{"formula": "vertical HgI2/HfNCl heterostructure of monolayers", "xc": "r2SCAN+rVV10 with HSE06 band edges", "remark": "this method failed a lab check: barrier for holes", "valence band offset (HfNCl relative to HgI2) [eV]": -1.00}
{"formula": "Ta3AlC2 (0001)/CuAlS2 (101)", "xc": "r2SCAN+rVV10 with HSE06 band edges", "remark": "this method failed a lab check: a barrier's change between two metals on one substrate", "electron Schottky barrier [eV]": 1.36, "hole Schottky barrier [eV]": 1.78}
{"formula": "P42/mnm TiO2(100) on Pbcn MgTe2O5(010), fit 2", "xc": "r2SCAN+rVV10 with HSE06 band edges", "valence band offset (TiO2 relative to MgTe2O5) [eV]": -1.45, "conduction band offset (TiO2 relative to MgTe2O5) [eV]": -1.35}
{"formula": "MgPSe3 on SnS", "xc": "r2SCAN+rVV10 with HSE06 band edges", "remark": "this method failed a lab check: barrier for holes", "valence band offset (SnS relative to MgPSe3) [eV]": 1.52}